DFT results

NaMoO2(AsO4) [Pca21] | DFT-r2SCAN | Bader volume averaged over Na sites 9.3 Å^3 | Bader volume averaged over Mo sites 9.0 Å^3 | Bader volume averaged over As sites 7.6 Å^3 | Bader volume averaged over O sites 16.0 Å^3
Y₅Ir₂Ag [I4/mcm] | DFT-r2SCAN | Im ε_inter at ħω = 0.5 eV 60 | Im ε_inter at ħω = 0.75 eV 52 | Im ε_inter at ħω = 1 eV 44 | Im ε_inter at ħω = 1.25 eV 36 | Im ε_inter at ħω = 1.5 eV 28 | Im ε_inter at ħω = 2 eV 16
Ti₃MnAl₃Ge₂ [P6̄2m] | DFT-r2SCAN | cell volume per atom 15.5 Å3/atom
Li₂EuHfF₈ [I4̄] | r2SCAN shifted to the HSE06 gap | refractive index perpendicular to the c axis at 589 nm 1.54 | index of refraction along c at a wavelength of 589 nm 1.57
YCo3Ge2 [P6/mmm] | DFT-r2SCAN | 11 component of the elastic stiffness tensor in Voigt notation 287 GPa | 12 component of the elastic stiffness tensor in Voigt notation 72.8 GPa | 13 component of the elastic stiffness tensor in Voigt notation 108 GPa | 33 component of the elastic stiffness tensor in Voigt notation 357 GPa | 44 component of the elastic stiffness tensor in Voigt notation 107 GPa
LiLa₂SbO₆ [P2₁/c] | DFT-HSE06 | calculated smallest valence-to-conduction band separation at the same k-point 6.30 eV | bandgap calculated with spin–orbit coupling (SOC) 6.00 eV | calculated minimum vertical band gap in the presence of SOC 6.26 eV
SrSc2S3 [P-3m1] | DFT-r2SCAN | Im ε_inter at ħω = 0.5 eV 9.0 | Im ε_inter at ħω = 0.75 eV 3.8 | Im ε_inter at ħω = 1 eV 40 | Im ε_inter at ħω = 1.25 eV 18 | Im ε_inter at ħω = 1.5 eV 7.4 | Im ε_inter at ħω = 2 eV 2.0
Sc₂MoC₃ [Pbam] | DFT-r2SCAN | C–C nearest-neighbor distance 1.52 Å | Mo–C nearest-neighbor distance 2.07 Å | Sc–C nearest-neighbor distance 2.25 Å
KNaSrCl₄ [Imma] | r2SCAN+rVV10 shifted to the HSE06 gap | direct absorption onset at α = 1 μm⁻¹ 6.30 eV | calculated excess of the optical onset over the energy gap 0.15 eV | direct absorption onset at α = 10 μm⁻¹ 7.60 eV | α_dir(589 nm) 0.00 per μm | ideal solar cell efficiency for a 0.5 μm thick absorber with direct absorption only 0.0 %
Ru₂TaSi [I4/mmm] | DFT-r2SCAN | Bader volume averaged over Si sites 12.6 Å^3
C₅H₃N₃ [P2₁2₁2₁] | r2SCAN+rVV10 | C 2p orbital occupancy per atom 2.6 | normalized first moment of the occupied C 2p projected density of states about the VBM -4.97 eV | H 1s orbital occupancy per atom 0.7 | normalized first moment of the occupied H 1s projected density of states about the VBM -5.71 eV | N 2p orbital occupancy per atom 3.6 | normalized first moment of the occupied N 2p projected density of states about the VBM -3.09 eV
Fe₃Sn₂Ge [P6/mmm] | DFT-r2SCAN | formation energy from the elements 0.07 eV atom⁻¹